Calculated properties

With r²SCAN on r²SCAN+rVV10 geometries, we obtain for an O atom (in C8H10O2Ru; bonded to C, and to Hf of the surface) of the adsorbed product of the step Ru(dmbd)(CO)3 → Ru(dmbd)(CO)2* + CO (dmbd = 2,3-dimethylbutadiene) on OH-terminated m-HfO2(-111) (terminal OH: 2.3 nm⁻², bridging OH: 2.3 nm⁻²) (coverage = 0.76/nm2) (remark: the product may have lower forms) a Bader atomic charge q(O) in the electronic ground state of -1.24 e, an O Bader charge (core-hole state, incl. hole charge) of -0.75 e and a gain in QTAIM electron population of the adsorbate due to the core hole (exaggerates the charge transfer) of 0.15.
Calculations on the carbon–lanthanum complex (CO–LaZr) in m-ZrO2 (charge +3, on the O site with 3 Zr at 2.05 to 2.16 Å, atom: O with 1 C at 1.32 Å, 2 Zr at 2.30 to 2.32 Å and 1 La at 2.46 Å, 1.3 Å from the defect) with r²SCAN yield a ground-state q_Bader(O) of -1.32 e and a Δq_Bader(O) relative to the pristine bulk of -0.02 e.